{"compound": "YbAuSb", "space_group": "P63mc", "system": "(10-10) surface, 16.1 Å film", "method": "r²SCAN+D4+SOC", "remark": "doubtful: the average over energy may be far from the value at the Fermi level itself, and can even change the other way", "near-Fermi-level density of states (DOS, window half-width ≈ 0.2 eV) [states/eV per atom]": 3.840}
{"compound": "RuRh2Co2Al5", "space_group": "Cm, No. 8", "method": "optB86b-vdW", "near-Fermi-level density of states (DOS, window half-width ≈ 0.2 eV) [states/eV per atom]": 0.195}
{"compound": "Cu2Sn3", "system": "slab cut parallel to the (0001) plane, thickness ~13 Å, Al replacing the outermost Sn atoms", "method": "PBEsol+SOC", "remark": "doubtful", "near-Fermi-level density of states (DOS, window half-width ≈ 0.2 eV) [states/eV per atom]": 0.517}
{"compound": "ScZrZn2", "space_group": "Cmcm, No. 63", "system": "(010) surface, 9.3 Å thick film", "method": "DFT (LDA)", "near-Fermi-level density of states (DOS, window half-width ≈ 0.2 eV) [states/eV per atom]": 1.095}
{"compound": "TiTa2W2Mo4", "space_group": "C2/m, No. 12", "method": "hybrid DFT (HSE06)", "near-Fermi-level density of states (DOS, window half-width ≈ 0.2 eV) [states/eV per atom]": 0.474}
{"compound": "Ta4TiC5", "space_group": "Immm, No. 71", "method": "OFR2", "near-Fermi-level density of states (DOS, window half-width ≈ 0.2 eV) [states/eV per atom]": 0.300}
{"compound": "ScTe2", "space_group": "Immm, No. 71", "method": "DFT-PBEsol", "near-Fermi-level density of states (DOS, window half-width ≈ 0.2 eV) [states/eV per atom]": 0.351, "VRH shear modulus G [GPa]": 33.44, "modulus of elasticity (Hill average) [GPa]": 84.11, "Poisson's ratio (Voigt–Reuss–Hill average)": 0.258, "v_L (polycrystal) [km/s]": 3.999, "transverse acoustic velocity v_T in polycrystalline form [km/s]": 2.284}
{"compound": "RbO3 (rubidium ozonide)", "space_group": "P21/c, No. 14", "system": "(010) surface, 8.5 Å thick film", "method": "DFT (r2SCAN)", "near-Fermi-level density of states (DOS, window half-width ≈ 0.2 eV) [states/eV per atom]": 0.683}
{"compound": "ordered Hf0.5Zr1.5Au", "space_group": "P4mm, No. 99", "method": "optB86b-vdW", "near-Fermi-level density of states (DOS, window half-width ≈ 0.2 eV) [states/eV per atom]": 0.500}
{"compound": "MgAg8In2", "space_group": "C2/m, No. 12", "system": "(100) surface, 13.9 Å thick film", "method": "DFT (LDA)", "remark": "doubtful", "near-Fermi-level density of states (DOS, window half-width ≈ 0.2 eV) [states/eV per atom]": 0.304}
{"compound": "ZrCd", "space_group": "P4/nmm, No. 129", "system": "(100) surface, 9.2 Å thick film", "method": "HISS", "near-Fermi-level density of states (DOS, window half-width ≈ 0.2 eV) [states/eV per atom]": 0.718}
{"compound": "Ba2CuO4", "space_group": "I4/mmm, No. 139", "method": "DFT (r2SCAN)", "near-Fermi-level density of states (DOS, window half-width ≈ 0.2 eV) [states/eV per atom]": 0.439}
{"compound": "AgCuNiSn", "space_group": "P21/m, No. 11", "system": "(010) surface, 6.5 Å thick film", "method": "hybrid DFT (HSE06)", "remark": "doubtful", "near-Fermi-level density of states (DOS, window half-width ≈ 0.2 eV) [states/eV per atom]": 0.324}
{"compound": "Zr4N5", "space_group": "I4/m, No. 87", "system": "(100) surface, 3.6 Å thick film", "method": "DFT-PBEsol", "near-Fermi-level density of states (DOS, window half-width ≈ 0.2 eV) [states/eV per atom]": 0.161}
{"compound": "Ga2SnBi2", "space_group": "I4/mmm, No. 139", "system": "(101) surface, 11.2 Å thick film", "method": "DFT-PBEsol", "remark": "doubtful", "near-Fermi-level density of states (DOS, window half-width ≈ 0.2 eV) [states/eV per atom]": 0.503}
{"compound": "V8Sn", "space_group": "I4/mmm", "system": "(101) surface, 5.8 Å film", "method": "N12", "near-Fermi-level density of states (DOS, window half-width ≈ 0.2 eV) [states/eV per atom]": 1.436}
{"compound": "CoPt2Pd", "space_group": "R-3m, No. 166", "system": "(11-20) surface, 6.8 Å thick film", "method": "DFT (r2SCAN)", "near-Fermi-level density of states (DOS, window half-width ≈ 0.2 eV) [states/eV per atom]": 0.892, "spin polarization near the Fermi level [%]": -37.87, "max. atomic spin moment m_s [μB]": 2.248}
{"compound": "ordered Sb2Se1.5Te1.5", "space_group": "Immm, No. 71", "system": "(001) surface, 10.8 Å thick film", "method": "BLYP", "remark": "doubtful", "near-Fermi-level density of states (DOS, window half-width ≈ 0.2 eV) [states/eV per atom]": 0.428}
{"compound": "MnFeAl4", "space_group": "P4/mmm", "method": "DFT-PBEsol", "near-Fermi-level density of states (DOS, window half-width ≈ 0.2 eV) [states/eV per atom]": 0.381, "spin polarization near the Fermi level [%]": -73.46, "VRH shear modulus G [GPa]": 103.0, "modulus of elasticity (Hill average) [GPa]": 252.3, "elastic stiffness coefficient c11 [GPa]": 243.3, "elastic stiffness coefficient c12 [GPa]": 121.2}
{"compound": "VRuNiGa", "space_group": "I-4m2", "method": "DFT-PBEsol", "near-Fermi-level density of states (DOS, window half-width ≈ 0.2 eV) [states/eV per atom]": 0.779, "mean Fermi speed [10⁵ m/s]": 1.679, "VRH shear modulus G [GPa]": 67.88, "modulus of elasticity (Hill average) [GPa]": 185.5, "elastic stiffness coefficient c11 [GPa]": 266.6, "elastic stiffness coefficient c12 [GPa]": 220.9}
{"compound": "Ti5MoMn6", "system": "(001) film, about 12 Å thick ({110} on the underlying cubic axes), with Hf for the outermost Ti", "method": "SOGGA", "near-Fermi-level density of states (DOS, window half-width ≈ 0.2 eV) [states/eV per atom]": 0.940, "spin polarization near the Fermi level [%]": -34.12, "max. atomic spin moment m_s [μB]": 1.650}
{"compound": "Mg3Pt7", "space_group": "C2/m", "method": "hybrid DFT (HSE06)", "near-Fermi-level density of states (DOS, window half-width ≈ 0.2 eV) [states/eV per atom]": 0.507}
{"compound": "Pd3Te", "system": "(110) film, about 14 Å thick", "method": "DFT (r2SCAN)", "near-Fermi-level density of states (DOS, window half-width ≈ 0.2 eV) [states/eV per atom]": 0.395}
{"compound": "Hf2Ni2Ga", "system": "slab cut parallel to the (101) plane, ~12 Å thick, indexed on the ordered crystal's axes, outermost Ni replaced by Co", "method": "DFT-PBEsol", "near-Fermi-level density of states (DOS, window half-width ≈ 0.2 eV) [states/eV per atom]": 0.732}